Simulation summary

PET-MAD-S 1.6+D3(BJ) (machine-learned potential) run on CuAgI₂ (P-4m2, No. 115) (remark: doubtful: the cell and its end members may not have kept one structure) finished: energy of mixing ΔE_mix (reference states: CuI and AgI, both in space group F-43m) = 6.934 meV per atom